Crystal, Case, Theory, Remark, Result
reaction MoHCp(CO)3* → MoHCp(CO)2* + CO* on Mo(110) precovered with 1.7 (Cp) per nm², 1.75 nm² cell, harmonic transition-state theory on r²SCAN+rVV10//rev-vdW-DF2, "the same calculation in rev-vdW-DF2 missed its lab check on clean surfaces' barriers; an earlier saddle may be higher; may be too fast, as any rise to the separated fragments isn't counted", "log10(reaction probability per collision from the gas) at 300 °C, site blocking by the layer ignored 0.0"
the reaction Ru(acac)2(CO)2* → Ru(CH3C(O)CHC(CH2)O)(acac)(CO)2* + H* on Ru(0001) precovered with 12.6 Si per nm², "1.59 nm² cell, acac: acetylacetonate", harmonic transition-state theory on r²SCAN+rVV10//rev-vdW-DF2, "the same calculation in rev-vdW-DF2 missed its lab check on clean surfaces' barriers; the layer has a lower arrangement that the search missed; the search may have missed a lower arrangement of the layer; DFT didn't follow the whole path; may be too fast, as any rise to the separated fragments isn't counted", log10 of the reactive sticking probability at 300 °C -0.5